crystal & space group & functional & remark & result \\
\hline
LaPtIrP2 & I-4m2 & GGA-PBEsol & - & K_0 125 GPa \\
Rb2AcYSe4 & P2/m & AM05+SOC & doubtful: it includes the strain energy of another functional's geometry & enthalpy of formation -1.71 eV per atom \\